We ran r2SCAN on PBEsol geometries on randomly placed Al atoms on Rh sites in RhAl (space group Pm-3m) (6.1 per 100 lattice sites, or 12% of the Rh sites) and found that its approximate Rh share of the projected DOS at the Fermi level is 94 % and its approximate Al share of the projected DOS at the Fermi level is 6 %.
We ran r2SCAN on PBEsol geometries on randomly placed Si vacancies in NiSi (space group Pnma) (12.0 per 100 lattice sites, or 24% of the Si sites) (remark: the lattice partly rebuilt itself on relaxing; a cell changed shape, which a film might not allow) and found that its approximate Ni share of the projected DOS at the Fermi level is 88 % and its approximate Si share of the projected DOS at the Fermi level is 12 %.
We ran r2SCAN on PBEsol geometries on randomly placed Ti atoms on Ta sites in TaC (space group Fm-3m) (2.9 per 100 lattice sites, or 6% of the Ta sites) and found that its approximate Ta share of the projected DOS at the Fermi level is 79 %, its approximate C share of the projected DOS at the Fermi level is 15 % and its approximate Ti share of the projected DOS at the Fermi level is 6 %.
We ran r2SCAN on PBEsol geometries on randomly placed Si atoms on Pd sites in PdSi (space group Pnma) (6.2 per 100 lattice sites, or 12% of the Pd sites) (remark: a cell changed shape, which a film might not allow) and found that its approximate Si share of the projected DOS at the Fermi level is 33 % and its approximate Pd share of the projected DOS at the Fermi level is 67 %.
When a random distribution of nitrogen vacancies in zirconium(III) nitride (space group Fm3̄m, #225) (N-site fraction 6%, overall site fraction 2.9/100) is calculated with r2SCAN on PBEsol geometries, the approximate Zr share of the projected DOS at the Fermi level is 84 % and the approximate N share of the projected DOS at the Fermi level is 16 %.
We ran r2SCAN on PBEsol geometries on randomly located oxygen interstitial defects (O_i) in iridium (space group Fm3̄m, #225) (concentration of 5.8 per 100 host sites) and found that its approximate Ir share of the projected DOS at the Fermi level is 99 % and its approximate O share of the projected DOS at the Fermi level is 1 %.
When a random distribution of copper vacancies in CuAl (space group C2/m, #12) (Cu-site fraction 12%, overall site fraction 6.0/100) is calculated with r2SCAN on PBEsol geometries, the approximate Al share of the projected DOS at the Fermi level is 30 % and the approximate Cu share of the projected DOS at the Fermi level is 70 %.
We ran r2SCAN on PBEsol geometries on anti-site disordering in Ni₂Al₃ (space group P3̄m1, #164) (degree of long-range order η = 0.90, 1 for perfect order, 0 for a random alloy) and found that its approximate Al share of the projected DOS at the Fermi level is 14 % and its approximate Ni share of the projected DOS at the Fermi level is 86 %.
We ran r2SCAN on PBEsol geometries on amorphous Al4Ca (melt-quenched) (remark: a learned potential made the glass) and found that its approximate Al contribution to the projected density of states at the Fermi level is 70 % and its approximate Ca contribution to the projected density of states at the Fermi level is 30 %.
We ran r2SCAN on PBEsol geometries on randomly placed interstitial C atoms in TiSi2 (space group Fddd) (6.2 per 100 lattice sites) (remark: a cell changed shape, which a film might not allow) and found that its approximate Ti share of the projected DOS at the Fermi level is 80 %, its approximate Si share of the projected DOS at the Fermi level is 17 % and its approximate C share of the projected DOS at the Fermi level is 3 %.
When randomly placed Al atoms on Sc sites in Al2Sc (space group Fd-3m) (5.9 per 100 lattice sites, or 18% of the Sc sites) is calculated with r2SCAN on PBEsol geometries, the approximate Sc share of the projected DOS at the Fermi level is 78 % and the approximate Al share of the projected DOS at the Fermi level is 22 %.
We ran r2SCAN on PBEsol geometries on randomly placed Ca vacancies in CaSi (space group Cmcm) (6.2 per 100 lattice sites, or 12% of the Ca sites) and found that its approximate Ca share of the projected DOS at the Fermi level is 55 % and its approximate Si share of the projected DOS at the Fermi level is 45 %.